formula & space group & system & method & remark & result \\
\hline
Ba2NH & R3m & C substituting for N, 1 in 7 & DFT-r2SCAN & - & lattice parameter a 3.973 angstrom; lattice parameter c 21.01 angstrom; average distance from the dopant site to its 6 nearest neighbors 2.828 angstrom; relative variation of the volume per atom 1.560 % \\
Sc$_{5}$CSe$_{4}$ & I4/m, no. 87 & S atom occupying a Se lattice site, 1 in 12 & DFT-r2SCAN & - & density of states N(E) averaged over approximately E$_{F}$ ± 0.4 eV 0.460 states/eV per atom \\
MgSn3Zn4O8 & Pm & N substituting for O (site 8 of 8), 1 in 16 & r2SCAN+D3(BJ) & - & lattice parameter a 6.701 angstrom; length of lattice vector b 4.163 angstrom; lattice parameter c 8.714 angstrom; average distance from the dopant site to its 4 nearest neighbors 2.075 angstrom; relative variation of the volume per atom -1.801 % \\
Ca$_{5}$Au$_{4}$Ge (110) surface & P4/mmm, no. 123 & 10.0 Å film & PET-OMat-S (machine-learned potential) & - & surface energy 0.5 J m-2 \\
RuB$_{2}$ (ruthenium diboride) & Pmmn, no. 59 & Mg atom occupying a Ru lattice site, 1 in 8 & MS1 & doubtful: it includes the strain energy of another functional's geometry & substitution energy E$_{sub}$ 2.2 eV \\
Ti$_{4}$MoAl$_{3}$ & P4/mmm, no. 123 & Ge atom occupying an Al lattice site (site 2 of 3), 1 in 12 & DFT-r2SCAN & - & lattice parameter a 4.269 angstrom; lattice parameter c 6.978 angstrom; average distance from the dopant site to its 12 nearest neighbors 2.801 angstrom; relative variation of the volume per atom -0.282 % \\
ScHf$_{3}$Pt$_{2}$ (010) surface & Pmc2$_{1}$, no. 26 & 8.1 Å film & MS0 & - & density of states N(E) averaged over approximately E$_{F}$ ± 0.2 eV 1.052 states/eV per atom \\
CsRbTlBi & Imm2, no. 44 & - & DFT (LDA) & doubtful: it includes the strain energy of another functional's geometry & ΔH$_{f}$ -0.3 eV/atom \\